DFT results

## CaPtGe [Imm2, #44], at 1.5 GPa
SevenNet-0 (machine-learned potential) results
lowest optical phonon at the zone centre (negative if imaginary): 61.23 cm⁻¹

## Mg3CdO2S2 [C2, #5]
DFT (r2SCAN) results
theoretical band gap: 2.3 eV

## Ba2ZrPbO6 [Fm-3m, #225], -0.5% axial strain in the [111] direction
WC results
volume: 15 Å³/atom

## Na2Ga2S3Se [C2, #5]
PET-OMAD-S (machine-learned potential) results
bulk modulus: 32 GPa

## Mo2Co3Ag [P-6m2, #187], in the unit cell of Mo2Co3Ni
DFT (r2SCAN) results
mean distance to the nearest neighbour: 2.544 Å
mean distance from the Ag site to its 12 nearest neighbours: 2.642 Å

## ZrTiGe2O8 [Immm, #71]
DFT (PBEsol) results
elastic Debye temperature: 688.0 K

## C40 chromium disilicide [P6_222, #180], (0001) plane strained biaxially by -3%, remaining dimensions unchanged
hybrid DFT (HSE06) results
lowest optical phonon at the zone centre (negative if imaginary): 229.1 cm⁻¹

## BaFe2C2 [I4/mmm], +3% biaxial strain in the (001) plane
MACE-MPA-0 (machine-learned potential) results
remark: without LO-TO splitting
highest zone-center phonon frequency: 542 cm-1

## CsNaAg2Se2 [P-3m1, #164]
PET-MAD-S 1.6 (machine-learned potential) results
formation energy: -0.8 eV/atom

## BaLaNiO4 [I4mm]
DFT (PBEsol) results
lowest optical phonon at the zone centre (negative if imaginary): 100.5 cm⁻¹

## germanium diphosphide [Pa-3, #205]
optB88-vdW results
formation energy: 0.1 eV/atom

## Ag2Al2STeSe2 [C2, #5], biaxially strained by +1% in the (001) plane
DFT (PBEsol) results
remark: doubtful
mean electronic relative permittivity: 7.587
long-wavelength refractive index (mean over directions): 2.755